First-principles data

- diamond cubic Si (space group Fd-3m), Ge on Si's site next to a vacancy of Si, net spin 1 μB at charge +1 and 0 μB at charge 0: HSE06 + one-dimensional multiphonon theory (remark: the spin is unsure; a lower electronic state was found; such values missed their lab check badly, and real capture can be far faster) direct non-radiative multiphonon capture cross-section for holes at 150 K, defect initially in charge state 0 2e-14 cm², direct non-radiative multiphonon capture cross-section for holes at 450 K, defect initially in charge state 0 2.4e-14 cm²